DFT results

With DFT (r2SCAN), we obtain for MnNaGe (P4/nmm) a largest atomic moment of 3.91 μB, a magnetisation of 0.70 T, a size of the spin polarisation at Fermi level of 12 % and a lead of parallel spins over the best other order of 16 meV per magnetic atom. With HSEsol, we obtain for Ag2LiF6 (C2/c) a largest atomic moment of 0.96 μB, a magnetisation of 0.00 T and a lead of parallel spins over the best other order of -68 meV per magnetic atom. With DFT (r2SCAN), we obtain for Sn2LiK4N3 (P2_12_12_1) a largest atomic moment of 0.32 μB and a magnetisation of 0.00 T. With r2SCAN+rVV10, we obtain for In2CrTe4 (P-3m1) (remark: the magnetic order is undecided) a largest atomic moment of 3.73 μB, a magnetisation of 0.00 T, a size of the spin polarisation at Fermi level of 0.00 % and a lead of parallel spins over the best other order of -1 meV per magnetic atom. Calculations on AuPdZrYBa (Cmcm) with DFT (r2SCAN) yield a largest atomic moment of 0.24 μB, a magnetisation of 0.00 T, a size of the spin polarisation at Fermi level of 0.00 % and a lead of parallel spins over the best other order of -20 meV per magnetic atom. With DFT (r2SCAN), we obtain for Bi10PdCoLa13Te3 (R3) (remark: the magnetic order is undecided) a largest atomic moment of 1.60 μB, a magnetisation of 0.00 T, a size of the spin polarisation at Fermi level of 0.00 % and a lead of parallel spins over the best other order of -3 meV per magnetic atom. With r2SCAN+U+rVV10, we obtain for W2NiO7 (C2/m) a largest atomic moment of 1.68 μB, a magnetisation of 0.00 T and a lead of parallel spins over the best other order of -1 meV per magnetic atom. With DFT (r2SCAN), we obtain for Mn3Ge5 (P-4n2) a largest atomic moment of 2.94 μB, a magnetisation of 0.00 T, a size of the spin polarisation at Fermi level of 2 % and a lead of parallel spins over the best other order of -123 meV per magnetic atom.